Compound & Case & Theory & Remark & Result \\
\hline
clean (101) face of TiO$_2$ in the anatase structure & surface Ti atom (bonded to 5 O, and to N of the adsorbate; 0.7 Å below the adsorbate-free surface's top heavy atom; one of 2 alike) beside intact adsorbed SiMe2(NMe2)2, θ = 0.86 nm⁻² & r2SCAN ΔSCF on r2SCAN+rVV10 geometries & its lab check passed, but had no case like this; less sure, as electrons probably drifted into a level that the hole pulls down; less sure for a transition metal in a compound & ΔE$_B$(Ti 2p3/2) relative to the substrate line -0.11 eV; final-state relaxation term in BE(Ti 2p3/2) − BE(substrate Ti 2p3/2) 0.01 eV \\
clean C54-TiSi$_2$(001) & surface Ti atom (bonded to 8 Si, and to O of the adsorbate; level with the adsorbate-free surface's top heavy atom; one of 2 alike) beside intact adsorbed SO2, θ = 0.64 nm⁻² & RPBE ΔSCF on r2SCAN+rVV10 geometries & its lab check passed, but had no case like this; the thin slab distorts; the surface is metastable, as it has a lower form; at best metastable, as a reacted form is lower & ΔE$_B$(Ti 2p3/2) relative to the substrate line 0.51 eV \\